crystal & system & method & remark & change in adsorption energy from the clean surface (positive if weaker) [eV] \\
\hline
CH$_{3}$CH(CH$_{3}$)OH adsorbed on CO-precovered Mo(110) with 10.7 CO per nm² & 1.12 nm² of surface per periodic cell & rev-vdW-DF2 & this method missed its lab check on clean surfaces; it binds differently on the clean surface & 0.78 \\
atomic N adsorbed on Ru(0001) precovered with 1.3 cod per nm² & 1.59 nm² cell, cod: 1,5-cyclooctadiene & rev-vdW-DF2 & this method missed its lab check on clean surfaces; the clean surface's cell may differ in width & 0.00 \\